Computed values

According to DFT (PBEsol), Mg₃ZnSe₂S₂ in Pm (superlattice period 2 + 2) has an atomic volume of 23 Å3/atom. At the hybrid DFT (HSE06) level, VWIr₄ in P2/m (superlattice period 1 + 1) shows an atomic volume of 14 Å3/atom. According to DFT (r2SCAN), Ti₂TaMoCu₂ in P4mm (superlattice period 1 + 1) has an atomic volume of 15 Å3/atom. According to DFT (r2SCAN), Ta₃W₃Au₂ in R32 (superlattice period 1 + 1) has an atomic volume of 17 Å3/atom.